Calculated properties

CH3CH(CH3)OH/W(110) by optB88-vdW//rev-vdW-DF2 (remark: the same calculation in rev-vdW-DF2 missed its lab check on binding energies) → harmonic free energy of adsorption at 10 Pa and 200 °C 0.14 eV, harmonic free energy of adsorption at 10 Pa and 300 °C 0.39 eV, harmonic free energy of adsorption at 10 Pa and 400 °C 0.63 eV
ligand-exchange equilibrium [Co(H2O)6]²⁺ + C2H6O2 ⇌ [Co(C2H6O2)(H2O)4]²⁺ + 2 H2O in water, ligand, in any protonation state: ethylene glycol by LC-ωPBE-D3(BJ)/SMD//B3LYP-D4 with no outer waters (remark: the same calculation in ωB97M-V/SMD missed its lab check; the method's mean absolute error on like measurements is 8.8 log units) → common logarithm of the equilibrium binding constant at 25 °C 1.3
amorphous SiO2 with 4.1 OH per nm², Si atom (in Cl5Si2; bonded to 3 Cl and Si) of the adsorbed product of the step O-H* + Si2Cl6 → O-Si(SiCl3)Cl2* + HCl (SiCl3 = trichlorosilyl), coverage 0.69 per nm² by HSE06 ΔSCF on r²SCAN+rVV10 geometries (remark: its lab check passed, but had no case like this; one small patch, and a learned potential made the glass; the surface is metastable, as it has a lower form; the product may have lower forms) → Si 2p3/2 binding energy (referenced to the vacuum level of the adsorbate-free surface, calibrated to one measured line) 108.78 eV, silicon 2p3/2 core-electron binding energy shift (ΔCEBE) from the same level in the substrate -0.13 eV
amorphous In-Zn mixed oxide with a molar In-to-Zn ratio of 1:3, O atom (bonded to 4 Zn; 3.68 Å from the defect) at an O vacancy holding two H (charge +2; as one H on metal and a hydroxyl; the missing O was bonded to 2 In and 2 Zn; nearest metals Zn at 1.8 Å, Zn at 2.3 Å, In at 2.5 Å, In at 2.6 Å and Zn at 2.8 Å) by LAK on r²SCAN geometries (remark: such values missed their lab check; a learned potential made the glass) → NQCC C_Q for ¹⁷O 1.55 MHz